DFT results

[r²SCAN] CaPd2Au3 (space group P6/mmm): interband ε2 (3 eV) = 11, interband ε2 (5 eV) = 4.2
[r²SCAN] La2CuZn5 (space group Cmcm): interband ε2 (0.5 eV) = 103, interband ε2 (0.75 eV) = 73, interband ε2 (1 eV) = 46, interband ε2 (1.25 eV) = 35, interband ε2 (1.5 eV) = 23, interband ε2 (2 eV) = 16
[r²SCAN] hexagonal LaNbSn3 (space group P63/mmc): interband ε2 (3 eV) = 18, interband ε2 (5 eV) = 10
[r²SCAN] cubic MgPdAgZn (space group F-43m): interband ε2 (0.5 eV) = 31, interband ε2 (0.75 eV) = 7.2, interband ε2 (1 eV) = 3.3, interband ε2 (1.25 eV) = 1.9, interband ε2 (1.5 eV) = 1.1, interband ε2 (2 eV) = 0.55
[r2SCAN+rVV10] monoclinic Sc4CBr4Cl (space group C2/m): interband ε2 (3 eV) = 2.3, interband ε2 (5 eV) = 4.0
[r²SCAN] WMnIr2 (space group I4/mmm): interband ε2 (3 eV) = 29, interband ε2 (5 eV) = 13
[r²SCAN] hexagonal Y3Rh9In3Si2 (space group P-62m): interband ε2 (0.5 eV) = 51, interband ε2 (0.75 eV) = 44, interband ε2 (1 eV) = 35, interband ε2 (1.25 eV) = 32, interband ε2 (1.5 eV) = 27, interband ε2 (2 eV) = 19
[r²SCAN] ScRhSb2 (space group P-3m1): interband ε2 (0.5 eV) = 39, interband ε2 (0.75 eV) = 27, interband ε2 (1 eV) = 16, interband ε2 (1.25 eV) = 13, interband ε2 (1.5 eV) = 17, interband ε2 (2 eV) = 22